Computed values

When the (100) facet of CuIr2Nb [I4/mmm] (slab thickness = 5.9 Å) is calculated with PET-OMAD-S (machine-learned potential), the γ_surf is 2.87 J/m².
We ran DFT (r2SCAN) on the (100) surface of LiSrBi [P4/nmm] (9.6 Å film) and found that its γ_surf is 0.72 J/m².
We ran DFT-PBEsol on the (010) facet of LiCs2Sb [Cmcm] (slab thickness = 13.1 Å) and found that its γ_surf is 0.45 J/m².
We ran r2SCAN+SOC on the (11-20) surface of InAsF6 [R-3] (11.4 Å film) (remark: doubtful: it includes the strain energy of another functional's geometry) and found that its γ_surf is 0.10 J/m².
We ran hybrid DFT (HSE06) on the (110) surface of Hf2TaRu [P4/mmm] (9.1 Å film) (remark: doubtful: it includes the strain energy of another functional's geometry) and found that its γ_surf is 2.17 J/m².
When the (101) facet of Hf5Te4 [I4/m] (slab thickness = 7.0 Å) is calculated with DFT (r2SCAN), the γ_surf is 1.09 J/m².
We ran MS-B86bl on the (100) facet of NiPtCoFe [I-4m2] (slab thickness = 5.5 Å) (remark: doubtful: it includes the strain energy of another functional's geometry) and found that its γ_surf is 2.39 J/m².
We ran PET-MAD-S 1.6 (machine-learned potential) on the (110) facet of SnAg5Mg4 [P4/mmm] (slab thickness = 9.6 Å) and found that its γ_surf is 0.82 J/m².
When the (110) surface of Ta5W [P4/mmm] (6.9 Å film) is calculated with HISS (remark: doubtful: it includes the strain energy of another functional's geometry), the γ_surf is 3.01 J/m².
We ran rVV10 on the (001) facet of Ni2Ir [I4/mmm] (slab thickness = 20.6 Å) (remark: doubtful: it includes the strain energy of another functional's geometry) and found that its γ_surf is 2.39 J/m².
We ran DFT (LDA) on the (100) facet of Al8W3 [C2/m] (slab thickness = 13.4 Å) and found that its γ_surf is 2.56 J/m².
We ran WC on the (101) surface of Y2ScRh3 [P4/mmm] (9.4 Å film) (remark: doubtful: it includes the strain energy of another functional's geometry) and found that its γ_surf is 1.96 J/m².